Computed values

[r2SCAN meta-GGA] B substituting for Ru in amorphous Ru70Ta30, averaged over sites (remark: not checked against measurements; a learned potential made the glass; sites were chosen for an easy hop of the host's atom): migration energy for exchange with a neighbouring Ru vacancy = 0.62 eV
[r2SCAN meta-GGA] B substituting for Ru in amorphous Ru50Zr50, averaged over sites (remark: not checked against measurements; a learned potential made the glass; sites were chosen for an easy hop of the host's atom): migration energy for exchange with a neighbouring Ru vacancy = 1.13 eV
[r2SCAN meta-GGA] Bi substituting for Ru in amorphous Ru72B28, averaged over sites (remark: not checked against measurements; a learned potential made the glass; other atoms move most in some hops; some hops end in hardly any well; only 1 site gave a value; sites were chosen for an easy hop of the host's atom): migration energy for exchange with a neighbouring Ru vacancy = 0.26 eV